Simulation summary

LiAg8 (P-3m1) by r2SCAN => density of states within about 0.2 eV of the Fermi energy 0.266 states/eV per atom
NiPd2HfGe2 (P-4m2) by OFR2 => density of states within about 0.2 eV of the Fermi energy 0.652 states/eV per atom
WNa3O4 (I-42m) by r2SCAN (remark: doubtful: a missing or small moment may come from starting with too little spin, or none) => density of states within about 0.2 eV of the Fermi energy 0.497 states/eV per atom
In4Fe5Mn (P4/mmm) by r2SCAN => density of states within about 0.2 eV of the Fermi energy 0.852 states/eV per atom, spin polarization near EF -33.18 %, largest local magnetic moment (spin contribution) 2.558 μB
Sc6LuGaO (F-43m), on the lattice of Y6LuGaO by LAK => density of states within about 0.2 eV of the Fermi energy 0.758 states/eV per atom
YTeSe2O (P4/nmm) by HSE06 => density of states within about 0.2 eV of the Fermi energy 0.108 states/eV per atom
Cu2TeSe6 (P-31m) by PBEsol (remark: doubtful) => density of states within about 0.2 eV of the Fermi energy 0.577 states/eV per atom
PdPt2Ta (Pmmn) by PBEsol => density of states within about 0.2 eV of the Fermi energy 0.430 states/eV per atom
strontium mononitride (C2/m), [100], [010] shear strain component = +6.75% by v2-sregTM => density of states within about 0.2 eV of the Fermi energy 0.514 states/eV per atom
VTi2ZrC4 (C2/m) by AM05 => density of states within about 0.2 eV of the Fermi energy 0.297 states/eV per atom
MnFe2Ga (P4/mmm) by r2SCAN => density of states within about 0.2 eV of the Fermi energy 0.558 states/eV per atom, average vF 2.649 10⁵ m/s, spin polarization near EF -66.79 %, largest local magnetic moment (spin contribution) 3.220 μB
PtReS2Se2 (Cm), using the TaPtS2Se2 cell parameters by rev-vdW-DF2 => density of states within about 0.2 eV of the Fermi energy 0.664 states/eV per atom
niobium(II) sulfide (P-6m2), [1-100] axis strained by +1.5%, remaining dimensions unchanged by r2SCAN => density of states within about 0.2 eV of the Fermi energy 0.616 states/eV per atom, average vF 5.639 10⁵ m/s, E_strained − E_unstrained 3.295 meV atom⁻¹, stress along the uniaxial loading direction (positive for tension) 4.309 GPa
Ta7Pd (Pm-3) by M06-SX => density of states within about 0.2 eV of the Fermi energy 0.646 states/eV per atom
CuTl5O2Te (P4/mmm) by WC => density of states within about 0.2 eV of the Fermi energy 0.316 states/eV per atom
Pt2Al3 (P-3m1), +2% uniaxial strain along [11-20], other dimensions held by HSE12s => density of states within about 0.2 eV of the Fermi energy 0.158 states/eV per atom
PtCo3Fe3Mn (Pmm2), +2.4% equibiaxial strain in (010) by BEEF-vdW => density of states within about 0.2 eV of the Fermi energy 0.818 states/eV per atom, spin polarization near EF -47.98 %, largest local magnetic moment (spin contribution) 3.051 μB, E_strained − E_unstrained 13.65 meV atom⁻¹, average in-plane normal stress (+ tensile, − compressive) 7.050 GPa
Mo4Al2Nb3 (P-3m1), -4.5% uniaxial strain parallel to [1-100] by TASK => density of states within about 0.2 eV of the Fermi energy 0.533 states/eV per atom
SnCuAu2 (R3m) by r2SCAN => density of states within about 0.2 eV of the Fermi energy 0.329 states/eV per atom, average vF 10.10 10⁵ m/s
GaVMoC (P-3m1) by LDA => density of states within about 0.2 eV of the Fermi energy 0.518 states/eV per atom
AlRh2Ti (Fm-3m) by LAK => density of states within about 0.2 eV of the Fermi energy 0.767 states/eV per atom, average vF 2.758 10⁵ m/s
TaSe2 (R-3m) by optB88-vdW => density of states within about 0.2 eV of the Fermi energy 0.568 states/eV per atom, average vF 4.726 10⁵ m/s
D019 Mn3Ge by LDA => density of states within about 0.2 eV of the Fermi energy 1.567 states/eV per atom, spin polarization near EF -22.23 %, largest local magnetic moment (spin contribution) 2.060 μB [measured: ordered moment = 2.4 μB (D0_19, for Mn, 77 K, composition Mn3.4Ge)]
In2NiCu2Ag3 (R3m), under 15 GPa by r2SCAN => density of states within about 0.2 eV of the Fermi energy 0.266 states/eV per atom
Al2PdRhFe2Hf2 (P-4m2) by LDA => density of states within about 0.2 eV of the Fermi energy 0.508 states/eV per atom, largest local magnetic moment (spin contribution) 0.000 μB
SbTeSe3 (P21/m), under 3 GPa by PBEsol (remark: doubtful: the cell's symmetry or starting geometry may have kept it from a lower structure) => density of states within about 0.2 eV of the Fermi energy 0.367 states/eV per atom
LaAg2Pb2 (I4/mmm) by r2SCAN => density of states within about 0.2 eV of the Fermi energy 0.262 states/eV per atom
Co5Ta3 (Cmmm), [010] axis strained by -3.6%, remaining dimensions unchanged by PBEsol => density of states within about 0.2 eV of the Fermi energy 0.907 states/eV per atom, E_strained − E_unstrained 19.83 meV atom⁻¹, stress along the uniaxial loading direction (positive for tension) -14.08 GPa
Zr6O2N (P-31m), using the Zr6C2N cell parameters by OFR2 => density of states within about 0.2 eV of the Fermi energy 0.509 states/eV per atom
Au2La3 (I4/mmm) by LDA => density of states within about 0.2 eV of the Fermi energy 0.946 states/eV per atom
Mo2CrSiN2 (P4mm) by BEEF-vdW => density of states within about 0.2 eV of the Fermi energy 0.518 states/eV per atom
NiCoFe5 (R3m) by r2SCAN => density of states within about 0.2 eV of the Fermi energy 0.866 states/eV per atom, spin polarization near EF -69.49 %, largest local magnetic moment (spin contribution) 2.947 μB